Calculated properties

| compound | method | remark | height of Nb above the clean surface's top atoms [Å] | displacement of Nb from the lattice site [Å] | distance from Nb to the nearest Ti [Å] | distance from Nb to the nearest N [Å] | Bader charge of Nb [e] | largest displacement of a host atom [Å] |
|---|---|---|---|---|---|---|---|---|
| TiN(100) surface with one N atom 2.1 Å below it replaced by Nb | rev-vdW-DF2 | metastable, as a structure with a displaced host atom lies over 1 eV lower | -2.49 | 0.79 | 2.19 | 2.33 | -0.19 | 0.51 |